{"compound": "reactant adduct in the vapor-phase protolysis step HfF₄ + N₂H₄ → Hf(NH₂NH)F₃ + HF", "system": "S = 0", "method": "PBE0-D3(BJ)//ωB97X-D3(BJ)", "remark": "not checked against measurements", "enthalpy relative to the separated reactants at 298 K [kJ mol⁻¹]": -101.9}
{"compound": "OH-terminated a-HfO₂, 6.7 OH/nm²", "system": "etch step *Hf + *OH + HF(g) → *Hf-F + H2O(g) (HF turning OH into H2O), in-plane supercell area: 1.19 nm2", "method": "r2SCAN+rVV10", "remark": "not checked against measurements; one patch of a glass that a learned potential made", "binding energy of the reactant on the surface before reaction (negative if bound) [eV]": -0.97, "reaction energy from the separated reactants to the separated products, at the best site found [eV]": -0.75}
{"compound": "gaseous V(NMe2)3⁻", "system": "anion of: tris(dimethylamido)vanadium", "method": "ωB97M-V//ωB97X-D3(BJ)", "spin multiplicity of the lowest electronic state": 4}
{"compound": "non-crystalline In–Ga–Zn oxide with [In]:[Ga]:[Zn] = 1:1:4", "system": "O atom (bonded to 4 Zn at 1.91 to 2.03 Å), sample 3, generated by quenching, no defect introduced", "method": "HSE06 on r2SCAN geometries", "remark": "such values missed their lab check; a learned potential made the glass", "nuclear quadrupole coupling constant C_Q of ¹⁷O [MHz]": 2.03}